DFT results

Q: What does HSE06 give for InSbSe (Pm)?
A: The calculated E_g^dir is 1.67 eV.

Q: What does PBEsol give for Sc2V5Fe4Ni2Sb7(001) (#119)?
A: The E_surf is 0.81 J m-2.

Task: estimate the r2SCAN+U result for ZnFeVO5 (C2/c).
Answer: formation energy -1.96 eV atom⁻¹

Task: estimate the r2SCAN+rVV10 result for Sc3Se5 (#12).
Answer: calculated E_g^dir 0.39 eV